Simulation summary

Compound, Space group, Method, Remark, Result
La2IrAg, R3m, DFT-PBEsol, -, "C44 26.27 GPa; νH 0.344; polycrystalline longitudinal elastic wave velocity vl 3.100 km s⁻¹; speed of sound (shear waves, polycrystal) 1.511 km s⁻¹; Debye temperature from elastic constants 166.8 K"
MoRu2RhAl2, P4mm, PET-OMat-S (machine-learned potential), -, "C44 133.7 GPa; νH 0.301; polycrystalline longitudinal elastic wave velocity vl 6.216 km s⁻¹; speed of sound (shear waves, polycrystal) 3.314 km s⁻¹; Debye temperature from elastic constants 457.7 K"
Ba₃PtO₄, No. 139, SOGGA11, -, C44 -89.97 GPa
CmPd₂, No. 227, DFT-r2SCAN, not the ground state, "C44 56.40 GPa; max. atomic spin moment ms 6.924 μB; νH 0.352; polycrystalline longitudinal elastic wave velocity vl 3.706 km s⁻¹; speed of sound (shear waves, polycrystal) 1.770 km s⁻¹; Debye temperature from elastic constants 221.9 K"